Calculated properties

| formula | space group | functional | remark | net spin moment [μ_B/atom] |
|---|---|---|---|---|
| tetragonal Mn1 O4 Pb2 | No. 114 | r2SCAN+D3 | in its own antiferromagnetic order | 0.00 |
| Ba3Cr2O8 | R-3m | PBEsol | - | 0.15 |
| C14 HfMn2 | P63/mmc | PBEsol | - | 0.01 |
| orthorhombic iridium monosilicide | - | vdW-DF2 | - | 0.00 |
| orthorhombic sodium trifluoromanganate | No. 62 | rVV10 | in its own antiferromagnetic order | 0.00 |
| sursassite Mn<sub>2</sub>Al<sub>3</sub>Si<sub>3</sub>O<sub>11</sub>(OH)<sub>3</sub> | - | BLYP | in its own antiferromagnetic order | 0.00 |
| Mn3Si | Fm-3m | r2SCANh | - | 0.80 |
| orthorhombic Ba1 Fe2 Se3 | No. 62 | vdW-DF-cx | in its own antiferromagnetic order | 0.00 |